ZnGaAlTeSe$_3$ in P1, #1, for T = 300 K | r2SCAN+rVV10 | median phonon mean free path for heat conduction 110 nm | median group velocity of heat-carrying phonons 2.2 km s⁻¹ | median lifetime of heat-carrying phonons 45 ps